Crystal, Symmetry, Case, Functional, Remark, Result
PbTiCSn, P3m1, -, DFT-LDA, -, density of states within about 0.4 eV of the Fermi energy 0.516 states/eV per atom
pre-perovskite PbTiO₃, No. 87, +3.6% isotropic strain within the (001) plane, r²SCAN, -, out-of-plane strain ε⊥ for the (001) orientation -1.721 %
CdZn2SSe2, Cm, -1% uniaxial strain along [100], HSE06@PBE, -, theoretical bandgap 1.91 eV
stumpflite (PtSb), -, -, DFT-LDA, -, density of states within about 0.2 eV of the Fermi energy 0.482 states/eV per atom; average electron speed at the Fermi level 7.397 10⁵ m/s
rhombohedral Sc₂AlGaO₆, No. 146, +2.4% isotropic strain within the (0001) plane, GGA-PBE, -, hole effective mass (harmonic mean over directions) 0.984 m_0; strain-induced change in total energy 14.50 meV/atom; average in-plane stress (tensile positive) 9.322 GPa
cubic BaSrZr₂O₆, No. 225, pressure: 16 GPa, GGA-PBEsol, -, lattice parameter a 8.094 angstrom; D_calc 6.305 g/cm^3; average nearest-neighbor distance 2.191 angstrom; shortest Sr nearest-neighbour distance 2.862 angstrom; d_max from Sr to its first coordination shell 2.862 angstrom; relative change in volume ΔV/V0 -7.831 %
monoclinic InBAl₂As₄, No. 6, -, PET-MAD-S 1.6 (machine-learned potential), -, atomic volume 21.5 Å³ per atom
monoclinic ordered Zr₀.₅Ti₀.₅O₂, No. 11, -, r²SCAN, doubtful: the cell's symmetry or starting geometry may have kept it from a lower structure, atomic volume 11.5 Å³ per atom
trigonal ordered MoS₀.₅Se₁.₅, No. 164, -, r2SCAN+D3(BJ), -, atomic volume 19.8 Å³ per atom
orthorhombic Mg₂ZnO₃, No. 71, -, GLLB-SC, doubtful, hole effective mass (harmonic mean over directions) 2.679 m_0
beta-Sn₃N₄, -, +1% isotropic strain within the (0001) plane, GGA-PBEsol, -, atomic volume 16.8 Å³ per atom
YMg4In, F-43m, -, PET-OMat-S (machine-learned potential), without LO-TO splitting, highest-frequency Γ mode without LO–TO splitting 333 cm-1